crystal & space group & method & volume per atom [A^3/atom] \\
\hline
manganese diiodide & C2/m & DFT (LDA) & 30.9 \\